r2SCAN+rVV10 with HSE06 band edges predicts that ZrSiO$_4$(100) with a Pd(001) overlayer has an electron barrier of 2.45 eV.
r2SCAN with HSE06 band edges predicts that a film of LaPd$_3$ on InGaP$_2$(110) (remark: this method failed its lab check) has an electron barrier of 0.81 eV and a hole barrier of 0.93 eV.
r2SCAN+rVV10 with HSE06 band edges gives orthorhombic KO(111) contacted by hexagonal YCu$_5$(10$\bar{1}$0) (remark: this method failed a lab check: a barrier's change between two metals on one substrate) an electron barrier of 1.74 eV and a hole barrier of 2.50 eV.
r2SCAN with HSE06 band edges gives CuAl on 3C-SiC(001) (remark: this method failed its lab check) an electron barrier of 0.48 eV and a hole barrier of 1.74 eV.
r2SCAN+rVV10 with HSE06 band edges gives Ca-terminated CaSnO$_3$(010) with an Os(0001) overlayer an electron barrier of 0.69 eV.
HSE06 predicts that interstitial O at the ScSi(010)/Si(001) interface (areal density 1.69 × 10¹⁴ cm⁻²) (remark: the Fermi level reaches a band edge; an idealized interface; the same calculation in r2SCAN failed its lab check) has an electron barrier of 0.04 eV and a hole barrier of 1.11 eV.
r2SCAN+rVV10 with HSE06 band edges predicts that rhombohedral RbTbSe$_2$(10$\bar{1}$4) contacted by hexagonal YCu$_5$(11$\bar{2}$1) (remark: this method failed a lab check: a barrier's change between two metals on one substrate; 4f levels left out) has an electron barrier of 0.43 eV and a hole barrier of 2.11 eV.
r2SCAN with HSE06 band edges predicts that RhGe on GaP(110) (remark: this method failed a lab check: a barrier's change between two contacts on one III–V crystal; this method failed a lab check: a barrier's change between two nitrides or other such compounds on Si or Ge) has an electron barrier of 1.24 eV and a hole barrier of 1.00 eV.
r2SCAN+rVV10 with HSE06 band edges predicts that tetragonal BaO$_2$(001) contacted by tetragonal MoSi$_2$(110) (remark: this method failed a lab check: a barrier's change between two metals on one substrate) has an electron barrier of 1.31 eV and a hole barrier of 2.55 eV.
r2SCAN+rVV10 with HSE06 band edges predicts that tetragonal ZnF$_2$(100) contacted by rhombohedral Bi(01$\bar{1}$2) (remark: this method failed a lab check: a barrier's change between two metals on one substrate) has an electron barrier of 0.53 eV and a hole barrier of 5.63 eV.
r2SCAN+rVV10 with HSE06 band edges gives BeO(10$\bar{1}$0) with a NiAl(110) overlayer an electron barrier of 4.94 eV.
r2SCAN with HSE06 band edges gives Lu on β-Ga2O3(100) (remark: this method failed its lab check) an electron barrier of -0.11 eV and a hole barrier of 4.29 eV.
r2SCAN with HSE06 band edges gives V4As3 on CdSe(0001) (remark: this method failed its lab check) an electron barrier of -0.06 eV and a hole barrier of 1.47 eV.
r2SCAN+rVV10 with HSE06 band edges gives P63/mmc Dy(10-10) on Ia-3 Y2O3(110) (remark: this method failed a lab check: a barrier's change between two metals on one substrate; 4f levels left out) an electron barrier of 1.09 eV and a hole barrier of 4.59 eV.
r2SCAN+rVV10 with HSE06 band edges gives hexagonal AlN(10$\bar{1}$0) contacted by tetragonal Co$_2$B(101) (remark: this method failed a lab check: a barrier's change between two metals on one substrate) an electron barrier of 2.96 eV and a hole barrier of 2.69 eV.
r2SCAN with hybrid band edges predicts that amorphous BaO on SiGe3 (remark: a learned potential made the glass; this method failed its lab check) has an electron barrier of 1.298 eV and a hole barrier of 1.581 eV.